First-principles data

Calculations on SnHg3Se2Te2 (P4/mmm) with PET-OMAD-S (machine-learned potential) yield a C44 of 13.56 GPa, a Hill-averaged Poisson ratio of 0.358, an aggregate compressional wave velocity VP of 3.055 km s⁻¹, a polycrystalline shear wave velocity of 1.437 km s⁻¹ and a Debye temperature (elastic) of 163.0 K.
Calculations on MgGa2HfO6 (R3) (+3% uniaxial strain along [0001]) with HSE06 yield a cell length a of 5.096 Å, a unit-cell edge length c of 14.20 Å, a mass per unit volume of 6.834 g/cc, a mean nearest-neighbour (NN) spacing of 1.949 Å, a shortest center-to-vertex distance in the Mg coordination polyhedron of 2.067 Å and a longest Mg bond length in the first coordination shell of 2.143 Å.
Calculations on Al4B2P5Sb (P3m1) with HSE06 yield a calculated band gap Eg of 0.00 eV.
With PET-MAD-S 1.6 (machine-learned potential), we obtain for PtV5C2 (Immm) an average volume per atom of 11.4 Å³ per atom.